DFT results

We ran r²SCAN on a NiFe(100) slab [P4/nmm] (film thickness 4.9 Å) and found that its work function φ is 4.30 eV.
When the (010) surface of ZrPt6Zn5 [Cmmm] (12.0 Å film) is calculated with HSE, the work function φ is 4.61 eV.
We ran r²SCAN on the (010) surface of Ti4W [P21/m] (9.1 Å film) and found that its work function φ is 4.42 eV.
When a VRh(100) slab [Cmmm] (film thickness 17.3 Å) is calculated with vdW-DF, the work function φ is 4.19 eV.
We ran HSE on the (001) surface of PtNi3Si4 [P21/m] (11.3 Å film) and found that its work function φ is 4.56 eV.
We ran HSE on a Ti2CuH2(100) slab [I4/mmm] (film thickness 9.3 Å) and found that its work function φ is 3.78 eV.
When a Ti2CoZn(110) slab [P4/mmm] (film thickness 4.2 Å) is calculated with SOGGA, the work function φ is 4.15 eV.
When a Co2Ge(100) slab [Pnma] (film thickness 7.4 Å) is calculated with HISS (remark: doubtful), the work function φ is 4.46 eV.
When a TiV4Pt5(110) slab [P4/mmm] (film thickness 5.7 Å) is calculated with GGA-PBEsol, the work function φ is 4.70 eV.
When the (110) surface of Sc4TiIr5 [P4/mmm] (8.7 Å film) is calculated with GGA-PBEsol, the work function φ is 4.26 eV.
We ran HISS on a Ti2Ni3Cu3(10-10) slab [R32] (film thickness 3.9 Å) and found that its work function φ is 3.91 eV.
When a Ti4CuSi4(010) slab [C2/m] (film thickness 5.4 Å) is calculated with SG4, the work function φ is 4.02 eV.
When the (010) surface of YIrSi [Pnma] (6.3 Å film) is calculated with HSE, the work function φ is 4.03 eV.
When a Fe3CoPt4(110) slab [P4/mmm] (film thickness 9.5 Å) is calculated with GGA-PBEsol, the work function φ is 5.04 eV.
We ran HISS on a (11-20) film of BaLaPd2Ga2 (about 9 Å thick, with Sn for the outermost Ga) and found that its work function φ is 3.60 eV.
We ran HSE on a VW8Mo4(10-11) slab [R-3m] (film thickness 3.8 Å) and found that its work function φ is 4.19 eV.
We ran HISS on a film, in (001) orientation, of Rh4Pd (≈14-Å-thick layer, film plane {110} in the underlying cubic frame, outermost Rh exchanged for Pt) and found that its work function φ is 5.45 eV.
When the (10-10) surface of FeNi2 [P-62m] (11.7 Å film) is calculated with HSE (remark: doubtful: the cells may be in different spin or electronic states, so their differences needn't come from the stated change), the work function φ is 4.43 eV.
We ran MVS on the (11-20) surface of BaSrPdGa [R3m] (4.4 Å film) and found that its work function φ is 2.57 eV.
We ran HSE on a Hf2ZrN2(11-20) slab [R3m] (film thickness 11.2 Å) and found that its work function φ is 3.41 eV.
We ran TASK on a FePt3(10-11) slab [P6_3/mmc] (film thickness 9.7 Å) and found that its work function φ is 4.52 eV.
When a film, in (010) orientation, of Nb5Ni (≈13-Å-thick layer, film plane {110} in the underlying cubic frame) is calculated with optB88-vdW, the work function φ is 4.31 eV.
We ran r²SCAN+SOC on a sheet of MoReSe4 [Pmmn] (1 layer) and found that its work function φ is 4.46 eV.
When a CoCr2Te4(110) slab [C2/m] (film thickness 11.2 Å) is calculated with HSE12, the work function φ is 5.30 eV.